Calculated properties

[RPBE//r²SCAN+rVV10] 4H-SiC(000-1) surface with every top C atom bearing one H, once 12.2 H/nm² have been adsorbed, removal of one surface atom as CH4(g), 0.98 nm² supercell (remark: not checked against measurements; a rebuilt layer, which a real surface needn't reach; an upper bound; on the hexagonally stacked one of this polytype's two terraces): removal energy (at the easiest site found, with any ligands taken from the surface) = 2.46 eV
[r²SCAN] amorphous In-Ga-Zn oxide (In:Ga:Zn = 1:3:6), O atom (of a hydroxyl; neighbours Zn at 2.01 Å (which has 4 O), Zn at 2.01 Å (4 O), Ga at 2.03 Å (5 O); H at 0.997 Å; 1.0 Å from the defect) at interstitial H (charge +1; as a hydroxyl; nearest metals Zn at 2.3 Å, Zn at 2.4 Å, Ga at 2.5 Å, Zn at 2.6 Å and Ga at 2.7 Å) (remark: such values missed their lab check; a learned potential made the glass): quadrupole coupling C_Q of ¹⁷O = -4.13 MHz, field-gradient asymmetry η = 0.48
[HSE06] zinc-blende GaAs (F-43m), As on Ga's site next to Cu on Ga's site, in its lowest form at each charge: relaxation volume (charge +1, Fermi level at the valence band top) = -0.9 Å³, relaxation volume (charge +1, Fermi level at the conduction band bottom) = 17.8 Å³, slope of the formation energy with tensile biaxial strain in the (001) plane (charge +1, Fermi level at the valence band top, minimum over orientations) = -11 meV/%, slope of the formation energy with tensile biaxial strain in the (001) plane (charge +1, Fermi level at the valence band top, maximum over orientations) = 37 meV/%, slope of the formation energy with tensile strain under uniaxial stress along [110] (charge +1, Fermi level at the valence band top, minimum over orientations) = -16 meV/%, slope of the formation energy with tensile strain under uniaxial stress along [110] (charge +1, Fermi level at the valence band top, maximum over orientations) = 52 meV/%
[r²SCAN+rVV10 on rev-vdW-DF2 geometries] bare θ-TaN(0001), ending in Ta, ordered monolayer of the phosphonic acid C4H11O3P (R-PO(OH)2 → RPO3H* + ½ H2, R = butyl), 3.84 molecules per nm², 2 per cell (remark: not checked against measurements; the uncoated surface has a lower, rebuilt form; a head's P has sunk onto the metal, so it's no plain phosphonate; a proton has passed between the heads, so the equation gives their average form): reaction energy per molecule (from the uncoated surface and the gas, negative if favourable) = -3.68 eV
[r²SCAN] Ge_Ti substitutional defect in amorphous Ti42Si8N50, averaged over sites (remark: not checked against measurements; a learned potential made the glass): substitution energy (against bulk Ge and bulk Ti) = 3.97 eV
[CCSD(T)//ωB97X-D3(BJ)] gas-phase dissociative ionization e⁻ + ZrCp(NMe2) → ZrCp⁺ + NMe2 + 2 e⁻ (remark: not checked against measurements): thermochemical threshold energy at 0 K = 9.44 eV
[rev-vdW-DF2] C2 adsorbed on Rh(211) precovered with 3.7 CHC per nm², 1.07 nm² cell: shortest bond from adsorbate C to surface Rh = 1.93 Å, C-C bond length within the adsorbate = 1.36 Å
[LAK + defect scattering theory] Al3Y (P63/mmc, #194), O-vacancy pair (O_i–v_Y) (remark: not checked against measurements): residual resistivity in the dilute limit (averaged over directions) = 59.9 μΩ cm per at.%
[r²SCAN] InGaZnO4 (amorphous, low density, 5.24 g/cm³), O atom (neighbours Zn at 1.95 Å (which has 3 O), Ga at 1.97 Å (5 O), Zn at 2.02 Å (5 O), In at 2.26 Å (4 O); H at 2.12 Å; 2.12 Å from the defect) at an O vacancy with one H 3.9 Å away (charge 0; as H on metal; the missing O was bonded to 1 In, 2 Ga and 1 Zn; the metals nearest to the vacant site are In at 2.0 Å, Zn at 2.3 Å, Zn at 2.4 Å, In at 2.6 Å and Zn at 3.5 Å) (remark: a learned potential made the glass; it may ionize in a larger cell; this form is never the stable one in HSE06): net s spin on the atom (in its PAW sphere) = 0.008 electrons, net p spin on the atom (in its PAW sphere) = 0.048 electrons
[RPBE] a single Cl adatom on Ir(110) (remark: the same calculation in r2SCAN+rVV10 missed its lab check on barriers): hopping diffusion barrier in the easiest direction = 0.201 eV
[PBEsol on HSE06 geometries] 3C-GaP, O-vacancy pair (OP–VGa), charge 0, spin 1, about C3v symmetry, nucleus: O with 3 Ga at 1.99 Å, part of the defect, 4.25 Å from the atom with the most spin: isotropic ¹⁷O hyperfine coupling a = 0.56 MHz, axial ¹⁷O hyperfine coupling b (A∥ = a + 2b) = 0.05 MHz, quadrupole coupling eQVzz/h of ¹⁷O = 7.06 MHz, net spin on the atom (in its Voronoi cell) = 0.004 electrons
[r²SCAN] VN (P-6m2, #187), Cl bound to the V vacancy, Cl coordinated by 6 N and 3 V, vacancy formation energy included, Cl referenced to Cl2 gas and removed V to elemental V (remark: not checked against measurements): solution energy (without zero-point energy) = 9.64 eV, solution energy (with zero-point energy) = 9.67 eV
[r²SCAN molecular dynamics] initially bare TiN(100), after adding 8.4 Cl per nm², one impact of a neutral 50 eV Ar atom, normal incidence (polar angle 0°), impact parameter 0.1 Å to the highest atom (Cl), 0.10 Å to Cl 2.2 Å above the top and 0.10 Å to Ti at the top, slab temperature 0 K, depths below the host's topmost atom, negative above (remark: one trajectory, not a mean): gain in potential energy (at 228.6 fs) = 24.22 eV, gain in potential energy (at 565.4 fs) = 12.97 eV
[r²SCAN+rVV10] acetylacetone (enol) adsorbed on bare Ag(111), coverage 0.87 per nm², intact (remark: this method missed its lab check): adsorption energy (negative if bound) = -0.80 eV
[PBE0-D3(BJ) on r²SCAN+rVV10 geometries] a-SiOC (9 at.% C, H-free, Si42C10O64 supercell), reaction Si-O + HBr → Si-Br + H-O of one molecule with one Si-O bond, at a typical Si–O–Si linkage of 134°, breaking bond 1.63 Å, target Si bonded to 4 O, leaving O to 2 Si (remark: the same calculation in r2SCAN+rVV10 missed its lab check on reaction energies; the glass is a bond-switching model; the attacked bond doesn't fully break): reaction energy (from the free gas and the empty glass, negative if favourable) = 1.21 eV
[r²SCAN ΔSCF on r²SCAN+rVV10 geometries] adsorbate-free hexagonal La2O3(0001), F atom (in C4F3; bonded to C; F-C 1.33 Å) of reacted hexafluorobutadiene (split into 3 × F (on La) and C4F3 (on La and O)), areal coverage of 0.83 per square nanometer (remark: not checked against measurements; other products may be lower): initial-state part of the F 1s shift (relative to F bonded to C in gaseous C4F6, F-C 1.31 Å) = -0.71 eV
[ωB97M-V/C-PCM//B3LYP-D4] the aqueous cleavage of the Si-O bond of SiH(CH3)2-OSiH3 (a cluster model of a silylated oxide or low-k film) by HF with H3O⁺, 3 further explicit waters, etchant at 1 mol/L, its parts already together, direct path with no adduct (remark: this method missed its lab check; the change with temperature is unreliable): log10 of the Eyring rate per bond in s⁻¹ (80 °C, 1 mol/L of preassociated etchant) = -1.9
[r²SCAN] amorphous oxide of Ga and Zn in the atomic ratio 5:1, H atom (neighbours Ga at 1.56 Å (which has 3 O); nearest O at 2.36 and 2.68 Å) at an O vacancy with one H 3.9 Å away (charge +1; as H on metal; the missing O was bonded to 3 Ga; the metals nearest to the vacant site are Ga at 1.8 Å, Ga at 2.1 Å, Ga at 2.4 Å, Ga at 2.9 Å and Ga at 3.2 Å) (remark: such values missed their lab check, which had only other elements; a learned potential made the glass): quadrupole coupling C_Q of ²H = 0.073 MHz, field-gradient asymmetry η = 0.07
[optB88-vdW//rev-vdW-DF2] Mo(acac)3 adsorbed on Mo(110) precovered with 3.4 C2H5 per nm², 1.75 nm² cell, acac: acetylacetonate (remark: the same calculation in rev-vdW-DF2 missed its lab check on clean surfaces): adsorption energy (negative if bound) = -3.94 eV, change in adsorption energy from the clean surface (positive if weaker) = 2.56 eV
[BEEF-vdW on rev-vdW-DF2 geometries] unfunctionalized AlN(10-10), ordered monolayer of the thiol C11H22S (R-SH → RS* + H*, R = undec-10-enyl, H* on a surface anion), Γ = 3.24 molecules nm⁻², 1/cell (remark: not checked against measurements): reaction energy per molecule (from the uncoated surface and the gas, negative if favourable) = -3.50 eV
[r²SCAN] ordered In0.25Al0.75As (P-43m, #215), Ti on the Al site (TiAl), chemically ordered alloy (remark: the spin is unsure): unpaired electrons (charge +1) = 0.0, unpaired electrons (charge 0) = 1, unpaired electrons (charge -1) = 2, local moment on the Ti atom (charge 0, in its PAW sphere) = 0.92 μB, local moment on the Ti atom (charge -1, in its PAW sphere) = 1.51 μB
[binary-encounter-Bethe (BEB) theory on G0W0 levels//ωB97X-D3(BJ)] gaseous Sb2, name: diantimony (remark: not checked against measurements): total electron-impact ionization cross section at 70 eV = 10.5 Å², total electron-impact ionization cross section at 100 eV = 9.24 Å², total electron-impact ionization cross section at 200 eV = 6.34 Å², total electron-impact ionization cross section at 500 eV = 3.33 Å², total electron-impact ionization cross section at 1000 eV = 1.93 Å²
[rev-vdW-DF2] (101)-oriented alpha-cristobalite SiO2 with 4.9 Q3 Si-OH surface sites per nm², band of the O-H stretch of weakly hydrogen-bonded OH bonded to Si (the lower in wavenumber of 2 such; one mode per cell) at the reacting site before the step O-HfI3* + H → O-HfI2* + HI (earlier: HfI4 binds at O-H and loses I as HI), 1.6 nm² surface cell (remark: not checked against measurements): infrared intensity (per cell, field normal to the surface) = 130 km/mol
[PBEsol on HSE06 geometries] cubic Y2O3 (Ia-3), Ca on Y's site next to Zr on Y's site, charge +1, spin 1/2, on the Y site with 6 O at a mean 2.28 Å and the Y site with 6 O at a mean 2.28 Å, about C1 symmetry, nucleus: Y with 6 O at 2.17 to 2.54 Å, 2.54 Å from the atom with the most spin (remark: the isotropic part lacks core polarization): isotropic ⁸⁹Y hyperfine coupling a = 6.25 MHz, axial ⁸⁹Y hyperfine coupling b (A∥ = a + 2b) = -1.25 MHz
[HSE06//r²SCAN+rVV10] reconstructed clean β-Si3N4(0001) surface after adsorption of 9.3 HF molecules per nm², removal of one surface atom as NH3(g), 1.50 nm² supercell (remark: not checked against measurements; a rebuilt layer, which a real surface needn't reach; an upper bound): removal energy (at the easiest site found, with any ligands taken from the surface) = 0.30 eV
[r²SCAN] ordered PbZr0.5Ti0.5O3 (R3m, #160), Br on the O site (BrO), Wyckoff 9b, coordination shell 1 × Ti and 1 × Zr, mean distance 2.05 Å (remark: this charge state isn't settled): distance from the Br atom to its nearest neighbour, Ti (charge 0) = 2.41 Å, displacement of the Br atom from the lattice site (charge 0) = 0.39 Å
[ωB97M-V/SMD//B3LYP-D4] wet-etch step in which H3PO4 in water breaks the Si-O bond of the SiO2 cluster model Si(OH)2F-OSi(OH)3, microsolvated by 4 extra waters, 1 mol/L etchant, associative route (remark: this method missed its lab check): Gibbs energy of the product complex relative to the separated reactants (25 °C) = 36.1 kJ/mol
[HSE06] MgO (Fm-3m), Li on Mg's site next to N on O's site, charge +3, spin 1/2, about Cs symmetry, nucleus: Li with 3 O at 1.84 to 1.85 Å, 1 N at 1.86 Å and 3 Mg at 2.45 Å, part of the defect, 1.86 Å from the atom with the most spin: isotropic ⁷Li hyperfine coupling a = 27.0 MHz, axial ⁷Li hyperfine coupling b (A∥ = a + 2b) = 5.08 MHz, quadrupole coupling eQVzz/h of ⁷Li = -0.36 MHz, field-gradient asymmetry η = 0.03, net spin on the atom (in its Voronoi cell) = 0.032 electrons, net s spin on the atom (in its PAW sphere) = 0.003 electrons
[r²SCAN on HSE06 geometries] tetragonal SrTiO3 (I4/mcm, #140), vanadium on the Ti site, charge -1, spin 1, about C1 symmetry, nucleus: V with 6 O at 1.96 to 2.03 Å, part of the defect and with the most spin (remark: not checked against measurements; some of the distortion may be the host's own): quadrupole coupling eQVzz/h of ⁵¹V = 6.40 MHz
[a mean-field microkinetic model on rev-vdW-DF2 (worse than guessing on published processes)] thermal ALD of Ti5Si3 on Si/Ti-terminated Ti5Si3(0001) from Ti(N(CH3)2)4, then SiH2I2, doses: 10 Pa for 2 s then 100 Pa for 10 s, with 5 s purges (remark: this model missed its lab check; the model has no sink for the precursor's carbon, so any that stays limits growth; no growth of Ti5Si3, with solid SiC favoured; that may be false, as this functional puts deposition too far uphill): net Si growth per cycle (400 °C) = 0.00 atoms/nm², net Ti growth per cycle (400 °C) = 0.00 atoms/nm²
[r²SCAN+rVV10] clean NiSi(010) (Pnma setting, b the shortest axis), surface Si atom (bonded to 4 Ni and Si, and to N of the adsorbate; 0.2 Å above the adsorbate-free surface's top heavy atom) beside intact adsorbed SiMe3(NHSiMe3), areal coverage of 0.44 per square nanometer (remark: the thin slab distorts; the surface is metastable, as it has a lower form; at best metastable, as a reacted form is lower): shortest bond length Si-Ni = 2.27 Å, longest bond length Si-Ni = 2.43 Å, bond length Si-Si = 2.51 Å, bond length Si-N (to the adsorbate) = 2.03 Å
[HSE06] monoclinic HfO2, S-Zr pair (SO–ZrHf), charge -1, spin 1/2, on the O site with 3 Hf at a mean 2.08 Å, about C1 symmetry, nucleus: Zr with 6 O at 2.18 to 2.28 Å and 1 S at 2.40 Å, part of the defect and with the most spin (remark: hardly checked against measurements for such a metal; much of the isotropic part may be the PAW potential's error; the isotropic part is numerically unsure by about 3 MHz; the orbital term is left out, and may be large; the isotropic part lacks core polarization): principal ⁹¹Zr hyperfine value (smallest in size) = 58.0 MHz, principal ⁹¹Zr hyperfine value (middle in size) = 81.8 MHz, principal ⁹¹Zr hyperfine value (largest in size) = 108 MHz